Computed values

| Crystal | System | Method | Remark | Infrared intensity (per cell, field normal to the surface) [km/mol] |
|---|---|---|---|---|
| Si(100)-(2×1), with one H on each dimer atom | band of the rock of CH3 bonded to N (mixed with the rock of CH3 bonded to C; the higher in wavenumber of 2 such; 2 modes per cell) at the reacting site after the step Si-H* + Hf(NEtMe)4 → Si-Hf(NEtMe)3* + HNEtMe, 1.2 nm² cell | DFT-PBEsol | not checked against measurements; the product may have lower forms | 20 |
| low-cristobalite SiO2(101) (single-silanol coverage: 4.9 nm⁻²) | band of the O-H stretch of hydrogen-bonded OH bonded to Si (one mode per cell) at the reacting site after the step O-HfCl3* + N2H4 → O-HfCl2(NHNH2)* + HCl (earlier: HfCl4 binds at O-H and loses Cl as HCl), 1.6 nm² surface cell | r²SCAN+rVV10 | not checked against measurements; the product may have lower forms | 230 |